crystal; space group; case; theory; oxygen-17 quadrupole coupling constant (QCC) [MHz]; atomic spin population (Voronoi partitioning) [electrons]
monoclinic HfO2; P21/c; Sn on Hf's site next to W on Hf's site, charge +1, spin 1/2, about C1 symmetry, nucleus: O with 1 W at 2.01 Å and 2 Hf at 2.17 to 2.24 Å, 2.01 Å from the atom with the most spin; r2SCAN on HSE06 geometries; -2.94; 0.043
α-Al2O3; R-3c; Y on Al's site next to a vacancy of O, charge +1, spin 1/2, about C1 symmetry, nucleus: O with 4 Al at 1.88 to 2.09 Å, 1.94 Å from the atom with the most spin; r2SCAN on HSE06 geometries; 1.07; 0.030